## vacant O site near the boundary between non-crystalline Al₂O₃ and non-crystalline In₃GaZn₂O₈, layer: amorphous In₃GaZn₂O₈, distance from interface 1: 1.1 Å, bonded atoms: 1 Ga + 1 In + 1 Zn
hybrid DFT (HSE06) results
remark: one site in one model; shallow levels aren't counted; a lower structure may be missing
equilibrium charge state over the entire bandgap of amorphous In₃GaZn₂O₈: 2 e